r²SCAN run on Co3Mn3AsP2 [No. 189], +6.75% shear, axes [1-100] and [11-20] finished: net magnetic moment = 1.06 μB per atom
RPBE run on MoVN2 [No. 123] finished: net magnetic moment = 0.16 μB per atom
GGA-PBEsol run on Ni3Co4Mn [No. 115] finished: net magnetic moment = 1.43 μB per atom
AM05 run on PdRuGe [No. 129], +3% biaxial strain parallel to (001), zero out-of-plane strain finished: net magnetic moment = 0.13 μB per atom
GGA-PBE run on Co2Sc2N3Cl3 [No. 187] (remark: not the ground state) finished: net magnetic moment = 0.39 μB per atom
GGA-PBE run on Ni3Hf2Lu2As8 [No. 115] finished: net magnetic moment = 0.00 μB per atom
RPBE run on SnCu2GeO6 [No. 146] finished: net magnetic moment = 0.20 μB per atom
PBE+U run on Ga2NiO4 [No. 160], +2.25% uniaxial deformation along [0001] finished: net magnetic moment = 0.00 μB per atom